DD-RSH-CAM+SOC run on Cd4SeTe3 (Pmm2) finished: computed smallest direct gap = 1.404 eV
SevenNet-0 (machine-learned potential) run on Pb4S3Te (Amm2) finished: formation energy = -0.49 eV/atom
PET-OMat-S (machine-learned potential) run on AlCoF6 (R-3) finished: elastic constant C44 = 52.08 GPa, Poisson's ratio (Hill average) = 0.086, longitudinal speed of sound in a polycrystal = 4.994 km/s, transverse speed of sound in a polycrystal = 3.361 km/s, elastic Debye temperature = 478.1 K
RS-DDH run on ZrNaPO5 (C2/c) finished: computed band gap = 7.23 eV
PBEsol run on gamma-Si3N4 (Fd-3m), +1.5% uniaxial strain along [111] finished: computed smallest direct gap = 3.143 eV [experiment: unstrained Si3N4 (γ, spinel, Fd-3m): band gap 5.05 eV]
HSE06 run on Y4AsBiSb2 (Cmmm), -1.2% biaxial strain in the (001) plane finished: lowest optical phonon at the zone centre (negative if imaginary) = 64.56 cm⁻¹
LDA run on TlAsF6 (R-3) (remark: doubtful: it includes the strain energy of another functional's geometry) finished: formation energy = -2.21 eV/atom
RS-DDH run on RbI2 (C2/m) finished: computed smallest direct gap = 3.061 eV
r²SCAN run on Pd3Cu5 (Cmmm), +0.8% uniaxial strain along [001] (remark: without LO-TO splitting) finished: highest zone-center phonon = 242 cm-1
optB88-vdW run on Zr2PtNiGe2 (P-4m2) finished: volume = 18.5 Å³/atom
r²SCAN run on ZnZr2C (R-3m) finished: resistivity at 300 K = 24.8 μΩ cm
PBEsol run on Zn4Ni3Rh (P4/mmm) finished: computed band gap = 0.00 eV